Calculated properties

Ca2CuZn2P3 in P63/mmc by r2SCAN => r2SCAN Eg w/o SOC 0.43 eV
tetragonal Pt4La2Ge3Si in P-4m2, #115 by r2SCAN => Fermi-level DOS including spin-orbit effects 0.51 per eV per atom
tetragonal InCuY2 in P4/mmm, #123 by r2SCAN => average QTAIM atomic volume of Y 17.5 Å^3, average QTAIM atomic volume of Cu 25.9 Å^3, average QTAIM atomic volume of In 33.9 Å^3
triclinic RbAsClF3 in P-1, #2 by r2SCAN => enthalpy of formation -2.30 eV atom⁻¹